First-principles data

[SCAN] Bi2Mg2RbK [P4mm, tetragonal]: energy of mixing from RbMgBi and KMgBi in the P4/nmm structure = 2.242 meV/atom